First-principles data

4H-SiC in P63mc, interstitial Ti, net spin 0 μB at charge +4 and 1 μB at charge +3 by r2SCAN + one-dimensional multiphonon theory with HSE06 coupling (remark: an unsure charge correction; one charge would lose its carrier to a band; the repulsion is overstated; depends on where the coupling is taken; such values missed their lab check badly, and real capture can be far faster) -> direct non-radiative multiphonon capture cross-section for holes at room temperature, defect initially in charge state +3 2.1e-24 cm²
beta-Si3N4, osmium-on-silicon substitution, total magnetization (μB): 1 for q = -3, 2 for q = -4 by HSE06 + one-dimensional multiphonon theory (remark: one charge is never the lowest (negative U); the spin is unsure; an unsure charge correction; the repulsion is overstated; such values missed their lab check badly, and real capture can be far faster) -> direct NMP electron capture cross section, 300 K, charge state -3 1e-22 cm², direct NMP electron capture cross section, 450 K, charge state -3 8.6e-22 cm², nonradiative electron capture coefficient at room temperature, direct multiphonon emission, for a center initially in charge state -3 1.4e-15 cm³/s, activation energy of the electron capture cross-section near 300 K, charge state -3 0.15 eV
InGaZnO4 in P2/m, nitrogen-on-oxygen substitution, cation-ordered structure, O site coordinated by 2 Ga + 2 Zn (mean distance 1.99 Å), total magnetic moment 2 μB for q = +3 and 1 μB for q = +2 by DD-r2SCAN + one-dimensional multiphonon theory with HSE06 coupling (remark: one charge is never the lowest (negative U); the spin is unsure; an unsure charge correction; from an extrapolated curve; other routes probably dominate; depends on where the coupling is taken; such values missed their lab check badly, and real capture can be far faster) -> direct NMP electron capture cross section, 300 K, charge state +3 2.6e-16 cm²
diamond cubic Si in Fd-3m, substitutional palladium impurity, total magnetization (μB): 0 for q = +2, 1 for q = +1 by r2SCAN + one-dimensional multiphonon theory with HSE06 coupling (remark: one charge would lose its carrier to a band; from an extrapolated curve; such values missed their lab check badly, and real capture can be far faster) -> direct non-radiative multiphonon capture cross-section for holes at room temperature, defect initially in charge state +1 1.6e-17 cm²
c-In2O3, oxygen self-interstitial, total magnetization (μB): 1 for q = +1, 0 for q = 0 by DD-r2SCAN + one-dimensional multiphonon theory with HSE06 coupling (remark: the host also self-traps holes; from an extrapolated curve; near or past the s-wave limit, so it only shows fast capture; such values missed their lab check badly, and real capture can be far faster) -> direct non-radiative multiphonon capture cross-section for holes at room temperature, defect initially in charge state 0 6.2e-15 cm²
alpha-GaN, rhodium-on-gallium substitution, total magnetization (μB): 2 for q = 0, 3 for q = -1 by r2SCAN + one-dimensional multiphonon theory with HSE06 coupling (remark: from an extrapolated curve; other routes probably dominate; depends on where the coupling is taken; such values missed their lab check badly, and real capture can be far faster) -> direct non-radiative multiphonon capture cross-section for holes at room temperature, defect initially in charge state -1 1.4e-19 cm²
m-HfO2, zirconium-on-hafnium substitution, total magnetization (μB): 0 for q = 0, 1 for q = -1 by r2SCAN + one-dimensional multiphonon theory with HSE06 coupling (remark: one charge would lose its carrier to a band; from an extrapolated curve; near or past the s-wave limit, so it only shows fast capture; such values missed their lab check badly, and real capture can be far faster) -> direct NMP electron capture cross section, 300 K, charge state 0 2.6e-17 cm²
HfZrO4 in Pc, zirconium vacancy defect, μ_tot(q = -3) = 1 μB, μ_tot(q = -4) = 0 μB, q = -4 in a metastable atomic configuration by r2SCAN + one-dimensional multiphonon theory with HSE06 coupling (remark: one charge is never the lowest (negative U); the host also self-traps holes; from an extrapolated curve; near or past the s-wave limit, so it only shows fast capture; depends on where the coupling is taken; such values missed their lab check badly, and real capture can be far faster) -> direct non-radiative multiphonon capture cross-section for holes at room temperature, defect initially in charge state -4 6.6e-14 cm²
β-Ga2O3, tellurium-on-oxygen substitution, O site in a shell of 3 Ga, mean radius 1.91 Å, charge states +3 and +2 with net moments of 1 μB and 0 μB respectively by r2SCAN + one-dimensional multiphonon theory with HSE06 coupling (remark: one charge is never the lowest (negative U); the host also self-traps holes; the repulsion is overstated; such values missed their lab check badly, and real capture can be far faster) -> direct non-radiative multiphonon capture cross-section for holes at room temperature, defect initially in charge state +2 2.4e-24 cm²
monoclinic ZrO2 in P2_1/c, ruthenium-on-zirconium substitution, total magnetization (μB): 1 for q = -1, 0 for q = -2 by r2SCAN + one-dimensional multiphonon theory with HSE06 coupling (remark: depends on where the coupling is taken; such values missed their lab check badly, and real capture can be far faster) -> direct NMP electron capture cross section, 300 K, charge state -1 7.6e-20 cm²
zinc blende GaAs, gallium vacancy defect, total magnetization (μB): 1 for q = -2, 0 for q = -3 by r2SCAN + one-dimensional multiphonon theory with HSE06 coupling (remark: such values missed their lab check badly, and real capture can be far faster) -> direct NMP electron capture cross section, 300 K, charge state -2 6.7e-19 cm²
alpha-Al2O3, rhodium at an interstitial site, total magnetization (μB): 1 for q = 0, 0 for q = -1 by r2SCAN + one-dimensional multiphonon theory with HSE06 coupling (remark: one vibration describes it poorly; depends on where the coupling is taken; such values missed their lab check badly, and real capture can be far faster) -> direct NMP electron capture cross section, 300 K, charge state 0 2.6e-14 cm²
quartz (SiO2) in P3_221, nitrogen at an interstitial site, total magnetization (μB): 1 for q = 0, 0 for q = -1 by DD-r2SCAN + one-dimensional multiphonon theory with HSE06 coupling (remark: depends on where the coupling is taken; such values missed their lab check badly, and real capture can be far faster) -> direct NMP electron capture cross section, 300 K, charge state 0 9.2e-21 cm²
hexagonal La2O3 in P-3m1, Mn on La's site, net spin 4 μB at charge 0 and 5 μB at charge -1 by HSE06 + one-dimensional multiphonon theory (remark: a lower electronic state was found; the carrier changes its orbital on the way; one vibration describes it poorly; from an extrapolated curve; such values missed their lab check badly, and real capture can be far faster) -> direct NMP electron capture cross section, 300 K, charge state 0 1.8e-16 cm², direct NMP electron capture cross section, 150 K, charge state 0 1.5e-16 cm², direct NMP electron capture cross section, 450 K, charge state 0 2.1e-16 cm², nonradiative electron capture coefficient at room temperature, direct multiphonon emission, for a center initially in charge state 0 2e-09 cm³/s, activation energy of the electron capture cross-section near 300 K, charge state 0 0.01 eV
HfSiO4 in I4_1/amd, hafnium vacancy defect, total magnetization (μB): 0 for q = -2, 1 for q = -3 by r2SCAN + one-dimensional multiphonon theory with HSE06 coupling (remark: a lower electronic state was found; one charge is never the lowest (negative U); less sure for a partly filled level; the carrier changes its orbital on the way; one vibration describes it poorly; from an extrapolated curve; near or past the s-wave limit, so it only shows fast capture; such values missed their lab check badly, and real capture can be far faster) -> direct non-radiative multiphonon capture cross-section for holes at room temperature, defect initially in charge state -3 2.7e-13 cm²
diamond-cubic Ge in Fd-3m, substitutional ruthenium impurity, total magnetization (μB): 0 for q = 0, 1 for q = -1 by HISS + one-dimensional multiphonon theory with HSE06 coupling (remark: the carrier changes its orbital on the way; from an extrapolated curve; other routes probably dominate; such values missed their lab check badly, and real capture can be far faster) -> direct non-radiative multiphonon capture cross-section for holes at room temperature, defect initially in charge state -1 1.3e-23 cm²
CuAu-I ordered InGaAs2, iridium-on-gallium substitution, total magnetization (μB): 0 for q = +2, 1 for q = +1 by HISS + one-dimensional multiphonon theory with HSE06 coupling (remark: such values missed their lab check badly, and real capture can be far faster) -> direct non-radiative multiphonon capture cross-section for holes at room temperature, defect initially in charge state +1 1.2e-15 cm²
wurtzite AlN in P6_3mc, zinc-on-aluminum substitution, total magnetization (μB): 1 for q = 0, 0 for q = -1 by r2SCAN + one-dimensional multiphonon theory with HSE06 coupling (remark: from an extrapolated curve; near or past the s-wave limit, so it only shows fast capture; such values missed their lab check badly, and real capture can be far faster) -> direct non-radiative multiphonon capture cross-section for holes at room temperature, defect initially in charge state -1 6.1e-13 cm²
Si2N2O in Cmc21, vacancy of Si, net spin 0 μB at charge -2 and 1 μB at charge -3, in a metastable form at charge -2 by HISS + one-dimensional multiphonon theory with HSE06 coupling (remark: a lower electronic state was found; the carrier changes its orbital on the way; one vibration describes it poorly; from an extrapolated curve; the repulsion is overstated; such values missed their lab check badly, and real capture can be far faster) -> direct NMP electron capture cross section, 300 K, charge state -2 2.5e-24 cm²